Calculated properties

Within DFT-r2SCAN, YPt2B (P6222) is found to have a bulk modulus of 171 GPa.
Within DFT-r2SCAN, Co₂Fe₃Er (#191) is found to have a bulk modulus of 142 GPa.